## Cu2CoTeO6 (C2/c)
r2SCAN+U results
magnetic moment: 0.10 μB per atom

## Hg3HfO2F6 (R-3m)
r2SCAN+rVV10 results
electron density of states mass: 0.38 m_e
effective density of conduction states at 300 K: 5.9e+18 per cm³
distance to the next conduction band: 4.27 eV
hole mass: 2.5 m_e
hole density of states mass: 6.5 m_e
effective density of valence states at 300 K: 4.2e+20 per cm³